Simulation summary

* 4H-SiC in P63mc: AM05 (remark: doubtful: it includes the strain energy of another functional's geometry) enthalpy of formation -0.3 eV/atom [measured: formation enthalpy = -0.345 eV/atom (4H)]
* orthorhombic Nb2WTaMo in Amm2: SCAN (remark: doubtful: it includes the strain energy of another functional's geometry) enthalpy of formation -0.1 eV/atom
* orthorhombic SiGeCO2 in C2221: PBE+D3(BJ) enthalpy of formation -1.2 eV/atom
* orthorhombic Li4GeS2O2 in Cmcm: SevenNet-0+D3(BJ) (machine-learned potential) enthalpy of formation -1.5 eV/atom